Simulation summary

We ran DFT (r2SCAN) on an O atom (bonded to 1 In and 2 Ga at 1.86 to 2.21 Å) in amorphous InGaZnO4 (undefected host, quenched structure no. 8) (remark: such values missed their lab check; a learned potential made the glass) and found that its quadrupole coupling C_Q of ¹⁷O is -3.53 MHz and its field-gradient asymmetry η is 0.80.